Calculated properties

Calculations on La1 Ru3 Ta2 (P4/mmm) with DFT (PBEsol) yield a density of states within about 0.2 eV of the Fermi energy of 0.662 states/eV per atom, a modulus of rigidity (Hill average) of 72.56 GPa, an aggregate Young's modulus Y (VRH) of 191.5 GPa, a C11 of 324.4 GPa, a C12 of 107.9 GPa and a C13 of 103.2 GPa.
Calculations on C6 Si5 W1 (C222) with DFT-LDA yield a density of states within about 0.4 eV of the Fermi energy of 0.397 states/eV per atom.
Calculations on Ca2 O1 Te1 (P4/nmm) with DFT (PBEsol) yield an electron effective mass of 0.33 mₑ.
With r2SCAN+D3(BJ), we obtain for ordered YInSe2.5S0.5 (Cm) (-1.5% strain applied along the [001] axis) an average volume per atom of 28.0 Å³/atom.
Calculations on In1 Ru6 V4 Zn1 (I4/mmm) with r2SCAN meta-GGA yield a theoretical density of 9.849 g cm⁻³, a mean nearest-neighbour distance of 2.564 angstrom, an average distance from Zn to its 14 nearest neighbors of 2.870 angstrom and an average distance from In to its 14 nearest neighbors of 2.874 angstrom.
With DFT (PBEsol), we obtain for Au2 Mg1 Sn1 (Fm-3m) a formation enthalpy of -0.33 eV/atom.
With r2SCAN+D3(BJ), we obtain for I1 K1 O6 Sr2 (R-3) ((11-20) biaxial strain, ε = +1.5%) (remark: doubtful: the cells may differ in a second way, such as a distortion that only some of them made, so their differences needn't come from the stated change) a relative permittivity ε_r (electronic contribution, averaged over directions) of 3.068.
Calculations on Au2 Ge1 O3 (Cc) with DFT (PBEsol) (remark: without LO-TO splitting) yield a highest phonon wavenumber at q = 0 (without LO–TO splitting) of 810 cm⁻¹.
With r2SCAN meta-GGA, we obtain for Al1 B3 Ga1 N5 (R3m) (pressure: 20 GPa) an average volume per atom of 7.4 Å³/atom.
With MACE-MPA-0 (machine-learned potential), we obtain for Ag2HgGeTe2Se2 (C2) a formation enthalpy of -0.18 eV/atom.
With MS1, we obtain for P2 S1 Se2 (C2/m) (remark: doubtful: it includes the strain energy of another functional's geometry) a formation enthalpy of 0.11 eV/atom.
With DFT (PBEsol), we obtain for Bi2 Ge1 O5 (Cmc2_1) a static ε_r of 31.5.